First-principles data

Within r²SCAN+rVV10, SOCl2 adsorbed on Cl-terminated Si(100)-(2×1) with one Cl per dimer atom (undissociated, 0.85 molecules/nm²) (remark: at best metastable, as a reacted form is lower in r2SCAN+rVV10) is found to have a d_min(S_ads···Cl_surf), nonbonded of 3.53 Å, a largest Δr(S–Cl) upon adsorption of 0.009 Å and a largest Δr(S–O) upon adsorption of 0.001 Å.